ZnPSeS2 [C2/m] / the study of doping limits (r2SCAN+rVV10, against HSE06's band edges) / n-type Fermi-level limit below EC: 1.46 eV